Simulation summary

We ran PBEsol on Nb₂WMo intermetallic (space group P4/mmm, tetragonal) (remark: without LO-TO splitting) and found that its highest zone-center phonon frequency is 268 cm⁻¹. We ran PET-MAD-S 1.6 (machine-learned potential) on BaSr2Mg2In2 (space group R-3m) (remark: without LO-TO splitting) and found that its highest zone-center phonon frequency is 203 cm⁻¹. We ran PBEsol on NaLiB12C2 (space group Pm) and found that its formation energy is -0.16 eV per atom. We ran r²SCAN on a neutral C vacancy (site 2 of 3) in Ti3V2C5 (space group C2/m) (30-atom cell, from the pure elements) and found that its formation energy is 0.25 eV. When Ba2Au4In3Sb (space group P-4m2) is calculated with vdW-DF-cx, the density of states within about 0.4 eV of the Fermi level is 0.512 states/eV per atom. We ran SG4 on a neutral gallium self-interstitial in Ca₂ZnGa₆ intermetallic (space group C2/m, monoclinic) (36-atom simulation cell) and found that its density of states within about 0.4 eV of the Fermi level is 0.321 states/eV per atom. We ran HISS on selenium-site antimony (site 1 of 6) in a sheet of WMo₄S₄Se₆ (1 of 12 replaced) (remark: doubtful: the run may have ended in a false, metastable or unconverged electronic or spin state) and found that its work function is 5.95 eV. We ran HSE06 on the (010) surface of IrCo2Cu2Al5 (space group C2/m) (6.0 Å film) and found that its density of states within about 0.2 eV of the Fermi level is 0.332 states/eV per atom. We ran r²SCAN on Ba₄Cu₂O₄IClBr₂ (space group Amm2, orthorhombic) and found that its volume is 23.8 Å³ per atom. When the (010) surface plane of magnesium lead sulfide MgPb₂S₃ (space group Immm, orthorhombic) (slab thickness = 11.5 Å) is calculated with MS1 (remark: doubtful: it includes the strain energy of another functional's geometry), the surface energy is 0.11 J/m². We ran LDA on a neutral selenium vacancy in NpAsSe (space group P4/nmm, tetragonal) (24-atom simulation cell) and found that its density of states within about 0.4 eV of the Fermi level is 2.159 states/eV per atom, its spin polarisation near the Fermi level is 88.43 %, its net spin moment of the cell is 30.31 μB and its largest spin moment on one atom is 3.447 μB. We ran r²SCAN on a (100) film of TlHBr₂ (around 7 Å in thickness, indices relative to the ordered structure's axes, outermost Br exchanged for I) and found that its electron affinity is 2.99 eV.